According to RPBE, fcc Cu asymmetric Σ75 grain boundary (3 -4 0)/(2 -11 10) (52.2°) with interstitial O (site ranked 87 of 96 from the most stable by a learned potential, 1.04 solute atoms per nm²) (remark: not checked against measurements) has a segregation energy relative to the most stable bulk Cu site (negative = bound) of -0.19 eV.